Within r²SCAN, Ni5Zn (No. 65) is found to have a shear modulus of 88 GPa and a Young's modulus of 230 GPa.